{"formula": "diamond cubic Si", "sg": "Fd-3m", "case": "interstitial H", "xc": "HSE06", "shortest H–Si bond length, q = +1 [Å]": 1.58, "shortest H–Si bond length, q = -1 [Å]": 1.71}